{"compound": "AgAuPdSn", "space_group": "Pm, no. 6", "system": "on the lattice of AgCuPdSn", "method": "PBEsol", "density of states within about 0.2 eV of the Fermi level [states/eV per atom]": 0.352}
{"compound": "Mn3SnC", "space_group": "Pm-3m", "system": "+2.4% biaxial strain in the (111) plane, other dimensions held", "method": "PBEsol", "remark": "doubtful", "energy relative to the unstrained cell [meV/atom]": 20.78}
{"compound": "AsGaSe2Te", "space_group": "R3m, no. 160", "method": "PET-OMat-S (machine-learned potential)", "remark": "doubtful: it includes the strain energy of another functional's geometry", "formation energy [eV per atom]": -0.15}
{"compound": "HfNbAlC", "space_group": "P-3m1, no. 164", "method": "r2SCAN", "lattice constant a [Å]": 3.185, "lattice constant c [Å]": 14.12, "density [g/cm³]": 8.314, "mean distance to the nearest neighbour [Å]": 2.385, "shortest distance from Hf to its first shell of neighbours [Å]": 2.235, "longest distance from Hf to its first shell of neighbours [Å]": 2.235}
{"compound": "Ga2S2Se", "space_group": "P-3m1", "method": "PBE+D3(BJ)", "volume [Å³ per atom]": 22.5}
{"compound": "Na2CuF4", "space_group": "P21/c", "system": "+1.5% biaxial strain in the (100) plane, other dimensions held", "method": "PBEsol", "magnetic moment [μB per atom]": 0.14}
{"compound": "PdBi2", "space_group": "P31m, no. 157", "method": "PBEsol", "calculated band gap [eV]": 0.00, "observed": "PdBi2 (α, C2/m): band gap = 0 eV (a metal, no gap)"}
{"compound": "Ni4AgCuSn2", "space_group": "P4/mmm, no. 123", "system": "+1.5% shear strain between [100] and [001]", "method": "PBE", "density of states within about 0.2 eV of the Fermi level [states/eV per atom]": 0.596, "energy relative to the unstrained cell [meV/atom]": 0.754, "shear stress [GPa]": 1.183}